Simulation summary

With r2SCAN+U, we obtain for HfTi2O3 [P-6] an average volume per atom of 11 A^3/atom.

With DFT-r2SCAN, we obtain for Cs2Ni3HfTe6 [R-3m] an average volume per atom of 32 A^3/atom.

With DFT-r2SCAN, we obtain for LiMnSe2 [P-3m1] an average volume per atom of 19 A^3/atom.

With HSEsol, we obtain for Li2Ti3Pd2AuIn3 [I4mm] an average volume per atom of 17 A^3/atom.

Calculations on aluminum antimonate [Cmm2] with DFT-r2SCAN yield an average volume per atom of 10 A^3/atom.

With DFT-r2SCAN, we obtain for LiSc2MgZn2Ga4Al14 [P4mm] an average volume per atom of 16 A^3/atom.

Calculations on TlAl3Te5 [P213] with DFT-r2SCAN yield an average volume per atom of 33 A^3/atom.

Calculations on ErBiV2W2O12 [P21] with r2SCAN+U yield an average volume per atom of 12 A^3/atom.

Calculations on cesium metaphosphate [P-421c] with DFT-r2SCAN yield an average volume per atom of 19 A^3/atom.

With DFT-r2SCAN, we obtain for Au3Si4P4H [Cmc21] an average volume per atom of 20 A^3/atom.

Calculations on ordered ZnI2.5Cl0.5 [C2] with r2SCANh yield an average volume per atom of 40 A^3/atom.

Calculations on Cu2Si3B2S10 [C222] with DFT-r2SCAN yield an average volume per atom of 18 A^3/atom.

Calculations on Hg2VO3 [P-1] with DFT-r2SCAN yield an average volume per atom of 17 A^3/atom.

With DFT-r2SCAN, we obtain for ScAl4C4 [P-3m1] an average volume per atom of 12 A^3/atom.

Calculations on CsNiO2 [P622] with r2SCAN+U yield an average volume per atom of 20 A^3/atom.

With DFT-r2SCAN, we obtain for CdZn2S3 [Cc] an average volume per atom of 21 A^3/atom.